First-principles data

HSE06 hybrid DFT gives a defect pair of an oxygen interstitial and zinc at a substitutional site (O(i)–Zn(Si)) in Si (charge -1, spin 1/2, about Cs symmetry, nucleus: Si with 4 Si at 2.36 to 2.37 Å, 3.87 Å from the atom with the most spin, mean of 2 alike) (remark: the isotropic part lacks core polarization) a ²⁹Si HFC A_xx (principal value of smallest magnitude) of -18.0 MHz, a median-magnitude eigenvalue of A(²⁹Si) of -18.4 MHz and a ²⁹Si HF tensor principal value A_ii (largest in magnitude) of -28.1 MHz.